Computed values

r2SCAN gives Re on Te's site in alpha-TeO2 [P41212] (remark: this charge state isn't settled) a nearest-neighbour Re–O distance, charge state 0 of 1.89 Å, a Δr(Re) from the lattice site, q = 0 of 0.20 Å, a nearest-neighbour Re–O distance, charge state -1 of 1.74 Å, a Δr(Re) from the lattice site, q = -1 of 0.47 Å, a nearest-neighbour Re–O distance, charge state -2 of 1.74 Å and a Δr(Re) from the lattice site, q = -2 of 0.43 Å.